Compound; Symmetry; Case; Method; Remark; Result
Cd3B2O6; P-1; neutral O vacancy (site 2 of 6), 44-atom cell, from the pure elements; HSE; doubtful: it includes the strain energy of another functional's geometry; E_f 4.88 eV
Ca2Pt4Zn3Ga; P-4m2; -; HSE12s; -; density of states within about 0.4 eV of the Fermi energy 0.271 states/eV per atom
HgZn₂SSe₂; Cm; -; GGA-PBEsol; -; volume per atom 23.3 A^3/atom
Hf2ZrAgN; P2/m; -; r2SCAN+SOC; -; density of states within about 0.4 eV of the Fermi energy 0.495 states/eV per atom
MnRhSi; Pnma; -; r²SCAN; -; "length of lattice vector a 6.088 angstrom; lattice parameter b 3.821 angstrom; cell parameter along the c axis 7.176 angstrom"
Sr₂AgPdNi₄Au₄; C2; -; BEEF-vdW; doubtful: it includes the strain energy of another functional's geometry; formation energy per atom -0.23 eV/atom
Zn₄Ga₆Al₅In; C2/m; -; MACE-MPA-0 (machine-learned potential); -; incompressibility 60 GPa
Cu₂HgSiS₄; Pmn2₁; Ru atom occupying a Cu lattice site (Ru_Cu), site fraction 1/8; HSEsol; -; "calculated largest eigenvalue gap in the neighborhood of the Fermi level 1.165 eV; calculated energy gap between occupied and unoccupied states 1.165 eV; net magnetic moment of the simulation cell (spin only) 3 Bohr magnetons; largest atomic spin magnetic moment 1.954 Bohr magnetons"
Mg3Sc4Rh; P4/mmm; (110) surface, 4.6 Å film; r2SCAN+D3(BJ)-ATM; -; calculated band gap 0.00 eV
niobium digermanide; P3₂12; -; vdW-DF3-opt1; -; density of states within about 0.4 eV of the Fermi energy 0.358 states/eV per atom
Al₄As₃Sb; I4̄2m; P atom occupying an As lattice site (P_As) (site 1 of 2), site fraction 1/15; r²SCAN; -; "length of lattice vector a 5.794 angstrom; cell parameter along the c axis 11.57 angstrom; avg. dopant–NN distance (4 neighbors) 2.413 angstrom; ΔV/V (per-atom volumes) -0.558 %"
(010) ThZrTiO₆ surface; Cm; 3.9 Å slab; HISS; -; IP 8.38 eV
(112̄0) SrAs surface; P6̄m2; 12.0 Å slab; HSE; doubtful: this k-mesh is coarse for a metal; electron affinity (EA) 2.55 eV
MgCd6Te7; Cm; Sb substituting for Cd (site 3 of 3), 1 in 12; GGA-PBEsol; doubtful: it relaxed to a cell whose proportions differ from the given one's by over 8%; substitution energy 2.16 eV
YSc₂Zn; P4mm; neutral Sc vacancy (V_Sc) (13-fold site), 32-atom cell, chemical potentials of the pure elements; r²SCAN; -; E_f 2.05 eV
Ti2V4W3; P-3m1; (11-20) surface, 8.7 Å film; HSEsol; -; density of states within about 0.2 eV of the Fermi energy 0.944 states/eV per atom